First-principles data

orthorhombic SrNi2P4 (Fddd, no. 70) by GGA-PBE -> maximum atom-resolved spin moment 0.000 Bohr magnetons
tetragonal EuZn2Ge2 (P4/nmm, no. 129) by PBE+U -> maximum atom-resolved spin moment 6.730 Bohr magnetons